DFT results

We ran PBEsol on orthorhombic Ti2CaSrO6 [Cmcm] (+2% biaxial strain in the (001) plane) (remark: doubtful) and found that its directional harmonic mean hole mass ⟨1/m_h*⟩⁻¹ is 1.766 mₑ.
When A15 AuZr3 [Pm-3n] (+2% biaxial strain in the (110) plane) is calculated with r²SCAN, the average DOS within approximately ±0.2 eV of the Fermi level is 0.961 states/eV per atom.
When MgCdS2 [R-3m] is calculated with PBE, the calculated band gap is 1.37 eV.
When greenockite (CdS) is calculated with PBE+D3(BJ), the energy difference ΔE with respect to the zincblende phase is -1.02 meV/atom.